Computed values

Q: What does DFT (r2SCAN) give for TaZrP (space group Pnma, #62)?
A: The volume is 17.0 Å³ per atom.

Task: estimate the DFT (r2SCAN) result for NdPt<sub>2</sub>Si<sub>2</sub> (space group P4/nmm) (remark: 4f moments left out).
Answer: magnetic moment 0.00 μB per atom

Q: What does RPA, on RPBE's structures give for the (001) face of AlNb<sub>3</sub>C (space group Cmcm, #63)?
A: The adsorption energy of CO in the random phase approximation is -2.52 eV.

Task: estimate the r2SCAN+U result for the (0001) face of Fe<sub>2</sub>Cs<sub>3</sub>F<sub>9</sub> (space group P6<sub>3</sub>/mmc, #194).
Answer: VBM depth below vacuum 7.28 eV

Task: estimate the RPA, on RPBE's structures result for the (31-1) face of Pt<sub>2</sub>Ni<sub>5</sub> (space group C2/m, #12).
Answer: adsorption energy ΔE<sub>ads</sub> of H at the random-phase approximation (RPA) level -0.38 eV

Q: What does r2SCAN+rVV10 give for the (110) face of trirutile magnesium antimonate?
A: The surface energy is 1.62 J m⁻².

Q: What does DFT (r2SCAN) give for Ti8W2Ir (space group C2/m) (no spin)?
A: The heat of formation is -0.22 eV/atom.

Q: What does hybrid DFT (HSE06) give for Zn<sub>2</sub>GeSiN<sub>4</sub> (space group P2<sub>1</sub>, #4)?
A: The theoretical electronic band gap is 4.16 eV.